With DFT (r2SCAN), we obtain for YSe2 (P4/nmm) a principal plasma energy ratio ħω_p,mid/ħω_p,max of 1, a solar absorptance α$_{s}$ (flat surface) of 47 %, a negative of the ratio of the real to the imaginary part of the permittivity at 1064 nm of 5.83, a reflectance R at λ = 1064 nm of 72 % and a polarization-dependent reflectance difference (1064 nm) of 69 points.
With DFT (r2SCAN), we obtain for tetragonal Ni$_{4}$P$_{2}$Y (P4$_{2}$/mnm) a magnetization M of 0.00 Bohr magnetons per atom.
Calculations on orthorhombic O$_{6}$Pt$_{2}$Ti (Pbcn) with r2SCAN+U, at 300 K with vibrations yield an atomic volume at 300 K with phonon contributions (r2SCAN+U) of 10.69 Å³ per atom.
With DFT (r2SCAN), we obtain for the orthorhombic B$_{2}$CoFe$_{5}$(110) surface (Amm2) a surface energy per unit area of 2.55 J m⁻².